First-principles data

With r²SCAN, we obtain for a neutral Pd vacancy (V_{Pd}) (6-fold site) in ZnPd3O6 in Cmmm, no. 65 (40-site supercell, all Δμ = 0 relative to the elemental phases) a formation energy of 5.85 eV.

Calculations on Cu2V in I4/mmm, no. 139 with PET-OMat-S (machine-learned potential) yield a formation energy of 0.09 eV/atom.

Calculations on a neutral Zn vacancy (V_{Zn}) (site 2 of 2) in ZnMgO2 in Cmmm, no. 65 (supercell size: 24 atoms) with r²SCAN+D3(BJ)-ATM (remark: doubtful: the moment doesn't fit the electron count, so bands are partly filled on this k-mesh) yield a net spin moment of the cell of 1.75 μB and a largest spin moment on one atom of 0.218 μB.

With HSE06, we obtain for the (010) facet of CuAu4Pd3 in C2/m, no. 12 (10.0 Å thin film) a calculated band gap of 0.00 eV.

Calculations on a neutral Mg-on-Cu antisite in MgScNiCu in F-43m (32-atom cell, from the pure elements) with PBEsol yield a formation energy of 0.79 eV.

With HSE06, we obtain for CaAg2GaS4 in I-42m (remark: doubtful: it includes the strain energy of another functional's geometry) a formation energy of -0.82 eV/atom.

With PBEsol, we obtain for the (110) facet of AlZn3 in P4/mmm, no. 123 (11.8 Å thin film) a density of states within about 0.2 eV of the Fermi level of 0.340 states/eV per atom.

Calculations on neutral H at an interstitial site (H_{i}) in PdF5 in C2/c, no. 15 (supercell size: 36 atoms) with r²SCAN+D3(BJ) yield a largest shift of a host atom of 0.383 Å.

With HSE06, we obtain for Te-site Bi (Bi_{Te}) in Ga2S2Te in I41md, no. 109 (1 of 8 replaced) a calculated widest gap near the Fermi level of 1.568 eV, a calculated gap between filled and empty levels of 1.568 eV, a net spin moment of the cell of 1 μB and a largest spin moment on one atom of 0.364 μB.

With optB86b-vdW, we obtain for Rb2NaCuF6 in Fm-3m a largest spin moment on one atom of 1.074 μB.

With Stillinger-Weber (force field), we obtain for Hg4S3Te in Pmn21, no. 31 a shear modulus (Hill average) of 21.06 GPa, a Young's modulus (Hill average) of 56.64 GPa, a highest zone-centre vibration of the computed cell of 345.5 cm⁻¹, a Poisson's ratio (Hill average) of 0.345, a longitudinal speed of sound in a polycrystal of 3.357 km/s and a transverse speed of sound in a polycrystal of 1.635 km/s.

Calculations on the (10-10) surface of NaTl2CrCl6 in P-3m1 (11.9 Å film) with PBEsol yield an ionization energy of 5.74 eV.